| compound | space group | system | theory | result |
|---|---|---|---|---|
| (010) V₂Ti₂O₇ surface | #2 | thickness t = 5.0 Å | MACE-MPA-0 (machine-learned potential) | E_surf 0.68 J m⁻² |
| Y₆Si₂PTe₃ | #12 | neutral Te vacancy (site 1 of 2), cell size N_atoms = 36 | HSE | electronic DOS in a window of about ±0.4 eV centered on the Fermi energy 0.254 states/eV per atom |